Computed values

Bis(cyclopentadienyl)ruthenium adsorbed on a full inhibitor layer of acetylacetone (enol) (bound by Hacac → C5H7O2* + ½ H2; 3.4 per nm²), less one molecule per cell, on bare TiN(100) slab (A = 1.78 nm² per cell) was studied in r²SCAN+rVV10, where its shortest Ru–H distance between the molecule and an inhibitor (Ru in the molecule, H in the inhibitor) equals 2.97 Å, its vertical distance of the precursor's Ru above the undisturbed layer's highest heavy atom equals 2.9 Å and its adsorbate net charge from Bader analysis equals 0.01 e.
Within r²SCAN+rVV10, bis(cyclopentadienyl)ruthenium adsorbed on a full inhibitor layer of trimethoxy(propyl)silane (bound by Si(nPr)(OMe)3 → SiC6H15O3* + ½ H2; 1.9 per nm²) on clean (0001) surface of ruthenium (A = 1.57 nm² per cell) is found to have a shortest Ru–H distance between the molecule and an inhibitor (Ru in the molecule, H in the inhibitor) of 3.02 Å, a vertical distance of the precursor's Ru above the undisturbed layer's highest heavy atom of 1.4 Å and an adsorbate net charge from Bader analysis of 0.01 e.